SrNi2Al9 (space group P6/mmm), r2SCAN structure by HSE06 → ballistic-limit conductance per cross-sectional area, current crossing the (0001) plane 0.424 ×10¹⁵ S/m², ballistic-limit conductance per cross-sectional area, current crossing the (10-10) plane 0.346 ×10¹⁵ S/m², ballistic-limit conductance per cross-sectional area, current crossing the (11-20) plane 0.345 ×10¹⁵ S/m², ballistic-limit conductance per cross-sectional area, current crossing the (10-11) plane 0.415 ×10¹⁵ S/m²
polar orthorhombic Hf0.5Zr0.5O2 (space group 29) with cation-site Sm at 6.25% and compensating O vacancies on 1.56% of the O sublattice, fully relaxed at zero stress, one Hf15Zr15Sm2O63 special quasirandom structure, uniform switching path that exchanges the polar and spacer layers by HSE06 on r²SCAN+rVV10 geometries (remark: 4f levels left out) → calculated bandgap energy (at the transition state) 5.13 eV
amorphous InGaZnO4 of low density (5.53 g/cm³), O atom (bonded to 1 In, 2 Ga and 1 Zn; 2.67 Å from the defect) at an O vacancy (charge +2; the missing O was bonded to 2 In and 2 Ga; nearest metals In at 2.3 Å, Ga at 2.5 Å, In at 2.6 Å, Ga at 3.0 Å and Ga at 3.3 Å) by r²SCAN (remark: not checked against measurements; a learned potential made the glass; without the cell's charged background, about 0.2 eV higher per unit of positive charge; with the core hole its sign may differ) → O 1s binding energy shift in the initial-state approximation, relative to the O mean in the pristine film 1.15 eV, O 1s binding energy shift without final-state effects, relative to the same atom in the absence of the defect 0.29 eV
the gas-phase reaction TaF4(OEt) → TaF3(OEt) + F by a collision-limit estimate on ωB97M(2)//PBE0-D3(BJ) (remark: not checked against measurements) → log10 of an upper bound on the high-pressure rate constant in s⁻¹ at 200 °C -47.1, log10 of an upper bound on the high-pressure rate constant in s⁻¹ at 300 °C -35.9, log10 of an upper bound on the high-pressure rate constant in s⁻¹ at 400 °C -28.0
the reaction WO(C2H5)Cl3* → WO(C2H4)Cl3* + H* on W(110) by harmonic transition-state theory on optB88-vdW//rev-vdW-DF2 (remark: the same calculation in rev-vdW-DF2 missed its lab check on barriers) → log10 of the forward rate constant in s⁻¹ at 200 °C 4.8, log10 of the forward rate constant in s⁻¹ at 300 °C 5.9, log10 of the forward rate constant in s⁻¹ at 400 °C 6.7
β-phase Si3N4 (0001) surface functionalized with OH at 6.0 groups/nm² and NH at 6.0 groups/nm², etch step (*N)SiF3 + HF(g) + NH3(g) → *NH + NH3(g) + SiF4(g) (HF breaking the last Si-N back bond, with NH3 as the proton's relay; once the site has reacted with 2 HF), 1.50 nm² surface cell by transition-state theory on HSE06-D3(BJ)//r²SCAN+rVV10 with a ωB97M-V cluster correction (remark: r2SCAN+rVV10 missed its lab check on barriers; a lower adsorbed state, with the proton already passed, may exist; a proton is already shared or passed in the adsorbed state; the surface is metastable, as it has a lower form) → log10 of the rate constant in s⁻¹ for reaction from the adsorbed state at 25 °C -8.4, log10 of the rate constant in s⁻¹ for reaction from the adsorbed state at 250 °C 0.5, log10 of the rate constant in s⁻¹ for reaction from the adsorbed state at 600 °C 5.3
charge-compensated Sr-doped HfO2, space group Pbcn (No. 60), 3.12% cation-site doping, 1.56% of O sites vacant, σ = 0, single SQS configuration, Hf31SrO63 by PBEsol (remark: not checked against measurements) → minimum pseudocubic lattice parameter 4.935 Å, middle pseudocubic lattice parameter 5.203 Å, length of the longest pseudocubic cell edge 5.676 Å
perovskite-type SrTiO3 in which zirconium replaces 1 of the titanium atoms in 4 formula units, (111) film at +2% biaxial strain, space group P1, pseudocubic axes a ≤ b ≤ c, single domain at 0 K and fixed strain by PBEsol (remark: the same calculation in r2SCAN+rVV10 missed its lab check; for one orientation of the dopants; the cell is polar, so this may be a frozen ferroelectric's response; r2SCAN+rVV10 missed a lab check of how strain shifts anatase's soft mode; omits the quantum motion that keeps real SrTiO3 non-polar) → change in out-of-plane polarization from 0 to 1 MV/cm, for the softer sign of the field 7.85 μC/cm2, capacitive energy density at 1 MV/cm (E ⊥ film plane, softer bias direction) 4.01 J/cm³
H2S adsorbed on hydroxylated bixbyite Y2O3(111) with 3.1 × 10¹⁴ bridging OH per cm², 0.52 intact molecules per nm² by ωB97M-V//r²SCAN+rVV10 (remark: not checked against measurements; at best metastable, as a reacted form is lower in r2SCAN+rVV10) → adsorbate binding energy E_b (more negative = stronger binding) -0.53 eV
the gas-phase dissociative ionization e⁻ + CuCp(SMe2) → CuCp + Me2S⁺ + 2 e⁻ by r²SCAN-D4//ωB97X-D3(BJ) (remark: not checked against measurements) → thermochemical onset at 0 K 10.35 eV
[Bi(NH3)4(H2O)4]³⁺ in aqueous solution, distorted dodecahedral, singlet by B3LYP-D4/C-PCM with no outer waters → O–H bond length of the H with the most positive partial charge 0.972 Å, ZPE correction 646.9 kJ mol⁻¹, CN(Bi) 8
amorphous In-Ga-Zn-O (In:Ga:Zn = 5:1:3), H atom (of a hydroxyl; nearest O at 1.003 and 1.64 Å; its O has In at 2.16 Å (which has 6 O), In at 2.17 Å (6 O), In at 2.38 Å (5 O)) at interstitial H (charge +1; as a hydroxyl; nearest metals Zn at 2.4 Å, In at 2.7 Å, In at 2.9 Å, In at 2.9 Å and In at 2.9 Å) by HSE06 on r²SCAN geometries (remark: such values missed their lab check, which had only other elements; a learned potential made the glass; includes a lasting rearrangement of the glass) → ²H quadrupolar coupling constant (C_Q) 0.185 MHz, quadrupolar asymmetry parameter η_Q 0.02
gas-phase reaction Y(MeCp)3 + H2O → Y(MeCp)2(OH) + MeCpH by transition-state theory on ωB97M(2)//PBE0-D3(BJ) (remark: not checked against measurements; the saddle lies below the separated products; the barrier from the reactants' complex may be much higher) → log10 of the pseudo-first-order rate coefficient (s⁻¹) at 200 °C under 100 Pa of the co-reactant 1.2, log10 of the pseudo-first-order rate coefficient (s⁻¹) at 300 °C under 100 Pa of the co-reactant 1.5, log10 of the pseudo-first-order rate coefficient (s⁻¹) at 400 °C under 100 Pa of the co-reactant 1.7
the gas-phase reaction TaHI4 → TaI3 + HI by ωB97M(2)//PBE0-D3(BJ) (remark: not checked against measurements) → reaction enthalpy change, ΔH_rxn (298 K) 246.1 kJ mol⁻¹
Rh(CH2CHCH2)3* → Rh(CH2CHCH2)2* + CH2CHCH2* on NH/Rh(111) (NH precoverage = 3.8 nm⁻²), surface cell area 1.57 nm² by r²SCAN+rVV10//rev-vdW-DF2 (remark: the same calculation in rev-vdW-DF2 missed its lab check on clean surfaces' barriers; only an estimate, as no saddle converged; the slab's lower magnetic state isn't used) → energy barrier for the surface reaction from the adsorbed initial state 0.44 eV
clean h-La2O3(0001), reaction La(HCOO)3* + 3 H* (on O) → La vacancy holding 3 H + La(HCOO)3(g) at a top La atom (originally bonded to 6 O), 1.20 nm² surface cell by ωB97M-V//r²SCAN+rVV10 (remark: not checked against measurements) → etch product desorption energy 5.13 eV
tetragonal (P42/nmc) HfO2 with Gd on 6.25% of the cation sites and Ta on 6.25% of the cation sites, stress-free, one quasi-random Hf28Gd2Ta2O64 cell by r²SCAN+rVV10 (remark: the tetragonal cell is distorted, and is tetragonal only on average) → ECN of Gd 7.7, average bond length l_av of Gd 2.337 Å, ECN of Hf 6.6, average bond length l_av of Hf 2.134 Å, ECN of Ta 5.4, average bond length l_av of Ta 1.975 Å
Sn(SiH3)4 → Sn(SiH3)3 + SiH3 (gas phase) by PBE0-D3(BJ)//ωB97X-D3(BJ) (remark: not checked against measurements) → bond dissociation energy (BDE) at 0 K 2.69 eV
P6₃mc phase of ZnO with 2.08% of its zinc atoms replaced by indium (8.8×10²⁰ cm⁻³), neutral dopants arranged periodically, fixed undoped r2SCAN cell, without spin-orbit interaction by LAK on r²SCAN geometries (remark: the same calculation in HSE06 missed its lab check) → c-axis optical effective mass of the undoped host at the same electron density in the rigid-band approximation 0.427 mₑ, optical effective mass normal to c of the undoped host at the same electron density in the rigid-band approximation 0.443 mₑ
ZrO2:(Al,V) in the polar Pca2₁ phase, on 9.38% and 9.38% of cation sites respectively, fully relaxed (zero stress), one Zr26Al3V3O64 SQS realization, single ferroelectric domain, Voigt axes 1 ∥ long lattice vector and 3 ∥ P counted from fluorite by r²SCAN (remark: not checked against measurements; the polar phase is strongly distorted; functionals disagree widely) → piezoelectric stress coefficient e33 -2.49 C/m²
adsorbate-free Si(100) with buckled Si-Si dimers in a p(2×2) arrangement, surface Si atom (bonded to 3 Si, and to Si of the adsorbate; 0.3 Å below the adsorbate-free surface's top heavy atom) beside reacted SiMeCl3 (split into CH3Cl2Si (on Si) and Cl (on Si)), adsorption density 0.85 nm⁻² by r²SCAN on r²SCAN+rVV10 geometries (remark: other products may be lower) → ground-state Bader charge of Si 0.22 e, Bader charge of Si with the core hole (hole charge included) -1.47 e
O-deficient site (V_O) with added Se close to the a-Al2O3/a-InGaZnO4 interface, 0.6 Å from interface 1 on the amorphous Al2O3 side by HISS (remark: one site in one model; the passivant doesn't stay bonded at the defect; includes a wider rearrangement of the stack; its depth differs with its charge; the same calculation in HSE06 missed its lab check) → (+4/+2) charge transition level above the a-InGaZnO4 VBM 2.09 eV
CH2CNHC adsorbed on Co(0001) by optB88-vdW//rev-vdW-DF2 (remark: the same calculation in rev-vdW-DF2 missed its lab check) → formation energy taking CH4(g), NH3(g) and H2(g) as reference states 4.23 eV
bare GaN(0001)-2×2 surface with Ga adatoms, neutral Zn atom on Ga's site, 1.05 nm² surface cell by r²SCAN+rVV10 (remark: this method missed its lab check; the polar slab has an unscreened field) → segregation energy from the fifth atomic layer to an adatom's place (negative if favourable) -0.43 eV, segregation energy from the fifth atomic layer to the top atomic layer (a site that bears an adatom) (negative if favourable) -0.53 eV, segregation energy from the fifth atomic layer to the top atomic layer (a threefold site) (negative if favourable) -0.67 eV, segregation energy from the fifth to the third atomic layer (negative if favorable) -0.21 eV
uncovered (110) face of molybdenum, surface Mo atom (bonded to 10 Mo, and to Mo and Cl of the adsorbate; level with the adsorbate-free surface's top heavy atom) beside intact adsorbed MoO2Cl2, adsorption density 0.89 nm⁻² by r²SCAN ΔSCF on r²SCAN+rVV10 geometries (remark: its lab check passed, but had no case like this; partly dissociated, with a bond stretched by over 18%; at best metastable, as a reacted form is lower) → Mo 3d5/2 core-level binding energy (CLBE, Fermi-level reference, aligned to one measured peak) 227.56 eV, ΔBE(Mo 3d5/2) vs. the substrate peak -0.34 eV, Mo 3d5/2 CLS in the initial-state approximation, relative to the substrate peak -0.32 eV, Mo 3d5/2 final-state shift vs. the substrate line -0.02 eV
hydroxylated wurtzite ZnO(0001) slab carrying 5.6 bridging OH groups per square nanometer, band of the antisymmetric Si-C stretch of CH3 bonded to Si (mixed with the rock of CH3 bonded to Si; one mode per cell) at the reacting site after the step O-H* + SiMe3(NMe2) → O-SiMe3* + HNMe2, cell area 1.1 nm² by PBEsol (remark: not checked against measurements; the slab has an unscreened polarization field; the product may have lower forms; rough, from few k-points) → per-cell infrared absorption intensity summed over x and y in the surface plane 4.2 km/mol
gas-phase reaction Zr(vinyl)4 → Zr(vinyl)3 + vinyl by CCSD(T)//PBE0-D3(BJ) (remark: not checked against measurements) → bond dissociation enthalpy (BDE) at 298 K 311.5 kJ mol⁻¹
organosilicate glass (SiCOH) with CH3/Si = 2/3 (Si27C18O45H54 model), one Kr atom, at the bottleneck in one periodic cell, closest contact 2.72 Å between Kr of the gas and H of the glass, opening centred 1.78 Å from the nearest atom of the undisturbed structure by r²SCAN+rVV10 (remark: the glass is a bond-switching model; one of the path's saddles is unconfirmed, so the barrier may be too low) → jump distance 6.8 Å, maximum displacement of any glass atom between the initial and final states of the hop 2.0 Å, energy barrier for that single jump from its higher-energy side at coarser settings 0.29 eV, single-hop migration barrier from the deeper site (coarser settings) 0.50 eV
3C-SiC (space group F-43m), Mo on Si's site, in its lowest form at each charge by HSE06 (remark: not checked against measurements) → elastic dipole P at charge 0, with P_ij = P δ_ij (positive for expansion of the host) 10.8 eV
Ru(0001) with one hcp-bound O atom per four top-layer Ru atoms (2×2 periodicity), N atom (bonded to C and N, and to Ru of the surface) of intact adsorbed 1,2,4-triazole, adsorption density 0.99 nm⁻² by PBEsol ΔSCF on r²SCAN+rVV10 geometries (remark: its lab check passed, but had no case like this) → N 1s core-level binding energy (CLBE, Fermi-level reference, aligned to one measured peak) 400.16 eV
Ga-doped wurtzite AlN with Ga on 8.33% of cation sites, σ = 0, single SQS configuration, Al44Ga4N48 by PBEsol → a-axis lattice constant 3.118 Å, c lattice parameter 5.004 Å
Ta(NH2)Br5 adsorbed on N-terminated ε-TaN(10-11) by rev-vdW-DF2 (remark: some starts fell apart, so it may be short-lived) → Bader charge on the adsorbate (net) -1.19 e, ΔΦ upon adsorption (1 adsorbate per 1.12 nm²) 0.05 eV, highest harmonic wavenumber of the adsorbate 3456 cm-1